Computed values

| formula | space group | functional | remark | formation energy [eV/atom] |
|---|---|---|---|---|
| La2Cu3Ga | Fmmm | r2SCAN+D3(BJ)-ATM | - | -0.30 |
| CaPS3 | R-3, No. 148 | SCAN+rVV10 | doubtful: it includes the strain energy of another functional's geometry | -1.25 |